Hg2STe (R3m), (11-20) surface, 6.6 Å film
functional: DFT-PBE
remark: doubtful: it includes the strain energy of another functional's geometry
surface energy: 0.1 J/m2

wurtzite HgS, (10-10) slab, thickness t = 3.7 Å
functional: PET-MAD-S 1.6 (machine-learned potential)
surface energy: 0.2 J/m2

Fe (Fm-3m), (110) surface, 6.0 Å film
functional: DFT (LDA)
remark: doubtful: it includes the strain energy of another functional's geometry
surface energy: 3.9 J/m2
experiment: Fe (phase not stated): mean surface energy 2 J/m² (at elevated temperature)

Al2InSbAs2 (Imm2), (1 0 0) slab, thickness t = 10.5 Å
functional: r2SCAN+rVV10
remark: doubtful: it includes the strain energy of another functional's geometry
surface energy: 0.7 J/m2

clinocervantite (SbO2), (0 0 1) slab, thickness t = 6.5 Å
functional: MACE-MPA-0 (machine-learned potential)
surface energy: 1.2 J/m2

Pt, (0 0 1) slab, thickness t = 15.9 Å
functional: MEAM (force field)
surface energy: 2.3 J/m2
experiment: Pt (Fm-3m): mean surface energy 2.28 J/m² (at the melting point)

ruthenium nickel silicide RuNiSi2 (P21), (0 0 1) slab, thickness t = 13.7 Å
functional: DFT-PBEsol
surface energy: 2.2 J/m2

W2Mo (Cmmm), (100) surface, 9.0 Å film
functional: PW91
remark: doubtful: it includes the strain energy of another functional's geometry
surface energy: 3.1 J/m2